First-principles data

When Li2MgPb3 in Cmmm is calculated with r2SCAN meta-GGA, the transparency bandwidth above the lowest plasmon energy is 0.00 eV, the width of the photon-energy range with indefinite permittivity is 0.00 eV, the chroma C* is 8, the perceptual lightness L* is 97, the a* (CIE 1976 L*a*b*) is -2 and the CIE b* is 7.
We ran r2SCAN+rVV10 on ClSZr in No. 63 and found that its transparency bandwidth above the lowest plasmon energy is 0.50 eV, its width of the photon-energy range with indefinite permittivity is 2.06 eV, its chroma C* is 27, its perceptual lightness L* is 65, its a* (CIE 1976 L*a*b*) is 2 and its CIE b* is 27.
We ran r2SCAN+rVV10 on FO3Ti2 in No. 123 and found that its transparency bandwidth above the lowest plasmon energy is 0.98 eV, its width of the photon-energy range with indefinite permittivity is 1.30 eV, its chroma C* is 48, its perceptual lightness L* is 47, its a* (CIE 1976 L*a*b*) is 46 and its CIE b* is 16.
When KCuP in P63/mmc is calculated with r2SCAN+rVV10, the transparency bandwidth above the lowest plasmon energy is 0.10 eV, the width of the photon-energy range with indefinite permittivity is 1.15 eV, the chroma C* is 44, the perceptual lightness L* is 66, the a* (CIE 1976 L*a*b*) is 42 and the CIE b* is 14.
We ran r2SCAN+rVV10 on AgPoI in P4/nmm and found that its transparency bandwidth above the lowest plasmon energy is 0.00 eV, its width of the photon-energy range with indefinite permittivity is 2.49 eV, its chroma C* is 23, its perceptual lightness L* is 84, its a* (CIE 1976 L*a*b*) is -8 and its CIE b* is 22.
We ran r2SCAN meta-GGA on AgIr2S4 in No. 10 and found that its transparency bandwidth above the lowest plasmon energy is 0.00 eV, its width of the photon-energy range with indefinite permittivity is 0.19 eV, its chroma C* is 5, its perceptual lightness L* is 60, its a* (CIE 1976 L*a*b*) is -2 and its CIE b* is -4.
We ran r2SCAN meta-GGA on CaY2C6 in C2/m and found that its transparency bandwidth above the lowest plasmon energy is 0.93 eV, its width of the photon-energy range with indefinite permittivity is 0.26 eV, its chroma C* is 52, its perceptual lightness L* is 87, its a* (CIE 1976 L*a*b*) is -5 and its CIE b* is 52.
We ran r2SCAN+rVV10 on NaTe3 in No. 129 and found that its transparency bandwidth above the lowest plasmon energy is 0.00 eV, its width of the photon-energy range with indefinite permittivity is 1.77 eV, its chroma C* is 9, its perceptual lightness L* is 87, its a* (CIE 1976 L*a*b*) is -1 and its CIE b* is 9.
When Li2Sb in No. 216 is calculated with r2SCAN meta-GGA, the transparency bandwidth above the lowest plasmon energy is 1.31 eV, the width of the photon-energy range with indefinite permittivity is 0.00 eV, the chroma C* is 85, the perceptual lightness L* is 79, the a* (CIE 1976 L*a*b*) is 6 and the CIE b* is 84.
When Cl6Hg4Nb in No. 162 is calculated with r2SCAN+rVV10, the transparency bandwidth above the lowest plasmon energy is 0.00 eV, the width of the photon-energy range with indefinite permittivity is 1.85 eV, the chroma C* is 29, the perceptual lightness L* is 64, the a* (CIE 1976 L*a*b*) is 26 and the CIE b* is 12.
When I3Li in No. 190 is calculated with r2SCAN+D4, the transparency bandwidth above the lowest plasmon energy is 1.38 eV, the width of the photon-energy range with indefinite permittivity is 4.21 eV, the chroma C* is 0.00, the perceptual lightness L* is 68, the a* (CIE 1976 L*a*b*) is 0.00 and the CIE b* is 0.00.
When B2NaP2 in No. 164 is calculated with r2SCAN meta-GGA, the transparency bandwidth above the lowest plasmon energy is 0.18 eV, the width of the photon-energy range with indefinite permittivity is 0.24 eV, the chroma C* is 6, the perceptual lightness L* is 61, the a* (CIE 1976 L*a*b*) is -4 and the CIE b* is 5.
When Li2BaBi2 in P4/nmm is calculated with r2SCAN+rVV10, the transparency bandwidth above the lowest plasmon energy is 0.00 eV, the width of the photon-energy range with indefinite permittivity is 1.16 eV, the chroma C* is 22, the perceptual lightness L* is 54, the a* (CIE 1976 L*a*b*) is 11 and the CIE b* is -19.
We ran r2SCAN+rVV10 on B2F7Hg3 in No. 166 and found that its transparency bandwidth above the lowest plasmon energy is 0.30 eV, its width of the photon-energy range with indefinite permittivity is 0.58 eV, its chroma C* is 48, its perceptual lightness L* is 64, its a* (CIE 1976 L*a*b*) is 7 and its CIE b* is 47.
We ran r2SCAN meta-GGA on CaAlSi in P63/mmc and found that its transparency bandwidth above the lowest plasmon energy is 0.00 eV, its width of the photon-energy range with indefinite permittivity is 0.12 eV, its chroma C* is 9, its perceptual lightness L* is 68, its a* (CIE 1976 L*a*b*) is -5 and its CIE b* is -8.
We ran r2SCAN meta-GGA on MoO3Tl in No. 221 and found that its transparency bandwidth above the lowest plasmon energy is 0.00 eV, its width of the photon-energy range with indefinite permittivity is 0.00 eV, its chroma C* is 31, its perceptual lightness L* is 60, its a* (CIE 1976 L*a*b*) is -3 and its CIE b* is 31.